[WC] Ni [Fm-3m]: net spin moment = 0.61 μ_B/atom [measured: saturation moment per atom 0.606 μB (at absolute zero)]
[DFT-HSE06] CdNb₅ [Cmmm]: Debye temperature ΘD from the average sound velocity = 317.3 K
[SCAN] PtFeF₆ [R3̄] (remark: doubtful: it includes the strain energy of another functional's geometry): heat of formation = -1.95 eV/atom
[LAK] PtSe₂O₈ [C2/m], on the lattice of PtS2O8: computed band gap = 2.31 eV